According to r2SCAN, VTiGe₄ [No. 12] has a calculated density of 7.059 g cm⁻³, a mean distance to the closest neighbouring atom of 2.674 angstrom, a cell parameter a of 8.974 angstrom, a unit-cell edge length b of 3.293 angstrom, a c of 6.666 angstrom and a lattice parameter β (conventional cell) of 111.6 °.
According to Stillinger-Weber (force field), Cd₂Hg₃STe₄ [No. 8] (uniaxial strain ∥ [010]: -0.8%) has an E(ε) − E(0) of 0.321 meV/atom and a uniaxial stress σ (positive in tension) of -0.403 GPa.
According to PET-OMAD-S (machine-learned potential), Ga₅PAsSb₃ [No. 160] (ε_biax = +0.8% in the (10-10) plane) has an E(ε) − E(0) of 1.080 meV/atom and a ⟨σ_∥⟩ (tension positive) of 0.848 GPa.
According to r2SCAN, Li₂Ta₂SeS₃ [No. 156] (uniaxial strain ∥ [1-100]: -0.75%) has a volume per atom of 16.2 A^3/atom.